{"compound": "ordered K0.75Na0.25H", "space_group": "Pm-3m", "method": "GGA-PBEsol", "remark": "doubtful: the cell and its end members may not have kept one structure", "enthalpy of mixing ΔH_mix from the Fm-3m end members NaH and KH [meV/atom]": 33.59}
{"compound": "ordered K0.25Na0.75H", "space_group": "Pm-3m", "method": "DFT-LDA", "remark": "doubtful: it includes the strain energy of another functional's geometry", "enthalpy of mixing ΔH_mix from the Fm-3m end members NaH and KH [meV/atom]": 48.47}